| Compound | Symmetry | Method | Remark | Average volume per atom [Å3/atom] |
|---|---|---|---|---|
| rhombohedral Al$_{3}$As$_{5}$B$_{2}$ | No. 160 | HSE06 | - | 19 |
| BaPdZn2 | Cmcm | SevenNet-0 (machine-learned potential) | doubtful: it relaxed to a cell whose proportions differ from the given one's by over 8% | 24 |
| tetragonal Ge$_{4}$La$_{2}$Ni$_{3}$Pt | No. 115 | SevenNet-0 (machine-learned potential) | - | 18 |
| tetragonal Al$_{2}$PbS$_{4}$ | No. 125 | r2SCAN | - | 23 |
| monoclinic PdV$_{5}$ | No. 12 | SevenNet-0 (machine-learned potential) | - | 14 |
| triclinic Mg$_{2}$O$_{3}$S$_{2}$Zn$_{3}$ | No. 1 | PBEsol | - | 15 |
| rhombohedral AlAu$_{3}$CuGa$_{3}$Zr$_{4}$ | No. 160 | PBEsol | - | 19 |
| triclinic HgS$_{2}$Sn | No. 2 | r2SCAN | - | 24 |
| orthorhombic Al$_{2}$As$_{4}$In$_{3}$P | No. 44 | PBEsol | - | 25 |
| monoclinic LuS$_{6}$ScY$_{2}$ | No. 12 | PBEsol | - | 21 |
| trigonal Bi$_{2}$CsLi$_{4}$Na | No. 156 | HSE06 | - | 31 |
| hexagonal BaCu$_{3}$Pt$_{2}$ | No. 191 | PET-OMAD-S (machine-learned potential) | - | 17 |